First-principles data

MgNiAgIn in F-43m by PBEsol -> phonon-limited resistivity at 300 K 7.5 μΩ cm
Sr3YAl8 in P3m1 by r²SCAN -> phonon-limited resistivity at 300 K 30.7 μΩ cm
LuRuIn5 in P4/mmm, on the lattice of LaRuIn5 by r²SCAN -> phonon-limited resistivity at 300 K 27.5 μΩ cm
C1 Mo1 W1 in P-3m1, #164 by PBEsol -> phonon-limited resistivity at 300 K 16.1 μΩ cm
As2 Pd1 Ti6 in P-62m, #189 by PBEsol -> phonon-limited resistivity at 300 K 55.9 μΩ cm
Ru1 Sc1 Zn2 in I4/mmm, #139 by PBEsol -> phonon-limited resistivity at 300 K 13.4 μΩ cm
Si6 Ti2 W1 in C222, #21 by r²SCAN -> phonon-limited resistivity at 300 K 16.4 μΩ cm
CaF2-type nickel disilicide, biaxial ε∥ = +1%, (001) plane by r²SCAN -> phonon-limited resistivity at 300 K 11.5 μΩ cm; vs expt.: unstrained NiSi2 (Fm-3m): resistivity 50 μΩ cm (approximate value, silicide formed at 750 C)
Ag1 Au1 Ca1 Pd1 in I-4m2, #119 by r²SCAN -> phonon-limited resistivity at 300 K 6.9 μΩ cm
C1 Ga1 Sc3 in P6_3/mmc, #194, lattice fixed to that of Sc3GaO by PBEsol (remark: doubtful) -> phonon-limited resistivity at 300 K 52.0 μΩ cm
Ir1 Ni1 Pt1 Ta1 in I-4m2, #119 by PBEsol -> phonon-limited resistivity at 300 K 15.6 μΩ cm
C1 N1 Ta1 Zr2 in C2, #5, lattice fixed to that of Zr2VCN by PBEsol -> phonon-limited resistivity at 300 K 33.5 μΩ cm
Hf4AuN2S in P-6m2 by r²SCAN -> phonon-limited resistivity at 300 K 43.3 μΩ cm
Ge2 Nb1 Sc2 Ti1 in P-4m2, #115 by r²SCAN -> phonon-limited resistivity at 300 K 62.5 μΩ cm
C4 Ta3 Zr1 in Pmmm, #47 by PBEsol -> phonon-limited resistivity at 300 K 18.6 μΩ cm
Al2 N1 O1 Sc6 in Fm-3m, #225 by PBEsol -> phonon-limited resistivity at 300 K 24.2 μΩ cm
Cu4 In1 Mg1 in F-43m, #216 by PBEsol -> phonon-limited resistivity at 300 K 8.5 μΩ cm
Al1 As1 Ga1 N1 in P3m1, #156 by r²SCAN (remark: doubtful) -> phonon-limited resistivity at 300 K 50.3 μΩ cm
C3 Ta3 V1 W2 in P3m1, #156 by PBEsol -> phonon-limited resistivity at 300 K 21.5 μΩ cm
Ba2 Sr2 Zn1 in P4/mmm, #123 by r²SCAN -> phonon-limited resistivity at 300 K 102.6 μΩ cm
C1 Mo2 Si2 in P6_3/mmc, #194 by PBEsol -> phonon-limited resistivity at 300 K 32.3 μΩ cm
C2 Ta2 W1 Zr1 in P3m1, #156 by r²SCAN (remark: doubtful) -> phonon-limited resistivity at 300 K 39.4 μΩ cm
LaCu2GeSi in I4mm by PBEsol -> phonon-limited resistivity at 300 K 13.3 μΩ cm
C1 Sc1 Te1 Y1 in P-3m1, #164 by r²SCAN (remark: doubtful) -> phonon-limited resistivity at 300 K 71.6 μΩ cm